Computed values

formula, symmetry, case, method, calculated band gap [eV], measured
GaN, -, applied [0001]–[1-100] shear of +1.5%, DD-r²SCANH, 3.5, unstrained GaN (P63mc): band gap = 3.4 eV (bulk)
half-Heusler HfCoBi, F-43m, -, evGW0@r²SCAN, 0.8, -
orthorhombic Hg3STe2, Imm2, -, BEEF-vdW, 0.0, -
monoclinic PtPdPb, C2/m, -, HSE06, 0.0, -
rhombohedral Rb5CuSbAs, R3m, -, ωB97X, 4.9, -
2H-Ag, -, (11-20)-plane biaxial strain: -2%, HSE06, 0.0, "unstrained Ag (phase not stated): band gap = 0 eV (a metal, no gap)"
orthorhombic Hf2Ta2CN2, Imm2, -, BEEF-vdW, 0.0, -
MgHgGe2As4, I-4, -2.4% uniaxial strain along [001], r²SCANh, 0.8, -
rhombohedral MgCu2Te2, R-3m, -, HSE12s, 1.6, -
monoclinic Ag2Au2SnPbO4, C2, (001)-plane biaxial strain: -0.5%, HSE06, 1.5, -
cubic TiRuFeGe, F-43m, "ε_[001] = +3%, uniaxial", HISS, 1.6, -
tetragonal AlGa2PAs2, I-4m2, "ε_[100] = +2%, uniaxial", HSE06, 2.0, -
tetragonal KRbRuS2Cl4, I-4m2, -, B3LYP, 1.7, -
monoclinic PdPt, C2/m, -, HSE06, 0.0, -
rhombohedral InGa2BP4, R3m, using the InGa2BAs4 cell parameters, r2SCAN, 0.3, -
rhombohedral ordered Mg0.4Cd0.4Hg0.2Te, R3m, (0001)-plane biaxial strain: -2.4%, GW (G0W0@r²SCAN), 1.5, -
trigonal RbKZrF6, P312, -, PBE0+SOC, 9.8, -
ScZr3, P4/mmm, -, PBEsol, 0.0, -
tetragonal ordered ThNBr0.25Cl0.75, I4mm, -, ωB97X, 8.5, -
rhombohedral LiThNSe, R-3m, applied [11-20]–[1-100] shear of +2.25%, PBE0-1/3, 4.1, -
tetragonal TaSiP, P4/nmm, -, rev-vdW-DF2, 0.0, -
rhombohedral ZrInSeS, R3m, -, PBEsol, 0.0, -
tetragonal Fr2RbH3, I4/mmm, (100)-plane biaxial strain: -2%, HSEsol+SOC, 2.8, -
hexagonal BaCdOPo, P63mc, -, PBEsol+U, 0.7, -